[DD-r2SCAN] monoclinic Ga2O3, Fe_Ga-Zr_Ga, charge-state-specific ground-state geometry (remark: not checked against measurements): transition level above valence band (+1/0) = 4.07 eV, pressure coefficient of the transition level's height above the valence band (+1/0) = 17 meV/GPa, pressure coefficient of the transition level's depth below the conduction band (+1/0) = 28 meV/GPa
[DFT (r2SCAN)] CuAu-type InGaAs2, Re_Ga center, ordered alloy, ground-state structure in each charge state (remark: one charge would lose its carrier to a band; not checked against measurements): transition level above valence band (+1/0) = 0.31 eV, pressure coefficient of the transition level's height above the valence band (+1/0) = -15 meV/GPa, pressure coefficient of the transition level's depth below the conduction band (+1/0) = 111 meV/GPa
[hybrid DFT (HSE06)] α-Al2O3 (#167), As_Al center, total magnetic moment 1 μB for q = -3 and 0 μB for q = -4, metastable configuration at q = -3 (remark: one charge is never the lowest (negative U); an unsure charge correction): transition level above valence band (-3/-4) = 6.67 eV, transition level below conduction band (-3/-4) = 1.44 eV
[r2SCAN with HSE06 band edges] ZrSiO4 (I41/amd), In on Si's site (remark: the carriers may be the host's own; a charge may not be stable; the host's gap may be too narrow; the carriers probably lie mostly on the host's atoms; this method missed its lab check): transition level above valence band (+3/+2) = 0.32 eV, transition level below conduction band (+3/+2) = 6.13 eV
[r2SCAN+rVV10 with spin–orbit coupling] Fe-for-Zr substitution in a freestanding 1T-phase ZrSe2 monolayer (remark: such values missed their lab check): transition level above valence band (-1/-2) = 0.90 eV, transition level below conduction band (-1/-2) = -0.21 eV, transition level relative to the vacuum level (-1/-2) = -4.93 eV
[DFT (r2SCAN)] diamond cubic Si (#227), Ga_Si-Ga_Si, spin state with total moment 1 μB for defect charge -1 and 0 μB for defect charge -2 (remark: the pair isn't bound at some charges; this method missed its lab check): transition level above valence band (-1/-2) = 0.67 eV, transition level below conduction band (-1/-2) = 0.10 eV
[HISS] monoclinic HfO2 (#14), In_Hf-Lu_Hf, total magnetic moment 1 μB for q = -1 and 0 μB for q = -2, metastable configuration at q = -1 (remark: one charge is never the lowest (negative U); the pair isn't bound at some charges; this method missed its lab check): transition level above valence band (-1/-2) = 1.22 eV, transition level below conduction band (-1/-2) = 5.36 eV
[DD-RSH-CAM] monoclinic WO3 (#14), Ba_W center: transition level above valence band (0/-2) = 2.34 eV, transition level below conduction band (0/-2) = 1.52 eV, transition level above valence band (-2/-4) = 2.86 eV, transition level below conduction band (-2/-4) = 1.00 eV
[DFT (r2SCAN)] 4H-SiC (#186), P_Si-V_C, C k site and Si k site, total magnetization 1 μB at defect charge +2 and 0 μB at +1, relaxed to a metastable local minimum at charge +1 (remark: this method missed its lab check): transition level above valence band (+2/+1) = 0.65 eV, transition level below conduction band (+2/+1) = 1.96 eV
[dielectric-dependent range-separated hybrid r2SCAN] Ti-for-S substitution in a freestanding 1T-phase HfS2 monolayer (remark: such values missed their lab check): transition level above valence band (+2/+1) = 1.56 eV, transition level below conduction band (+2/+1) = 1.49 eV, transition level relative to the vacuum level (+2/+1) = -5.93 eV, transition level above valence band (-1/-2) = 3.14 eV, transition level below conduction band (-1/-2) = -0.08 eV, transition level relative to the vacuum level (-1/-2) = -4.36 eV
[DD-RSH-CAM] rhombohedral LaAlO3, Re_Al center (remark: spin-orbit coupling matters here, and is left out; less sure for a partly filled d or f shell; r2SCAN misplaces the host's 4f levels; the host's gap may be too wide): transition level above valence band (+4/+3) = 1.80 eV, transition level below conduction band (+4/+3) = 4.62 eV, transition level above valence band (+3/+2) = 2.27 eV, transition level below conduction band (+3/+2) = 4.15 eV, transition level above valence band (+2/+1) = 2.76 eV, transition level below conduction band (+2/+1) = 3.66 eV
[hybrid DFT (HSE06)] sellaite (MgF2), Au_Mg center (remark: spin-orbit coupling matters here, and is left out; less sure for a partly filled d or f shell; the host's gap may be too narrow): transition level above valence band (+1/0) = 2.99 eV, transition level below conduction band (+1/0) = 6.48 eV, transition level above valence band (0/-1) = 5.37 eV, transition level below conduction band (0/-1) = 4.10 eV, transition level above valence band (-1/-3) = 8.33 eV, transition level below conduction band (-1/-3) = 1.14 eV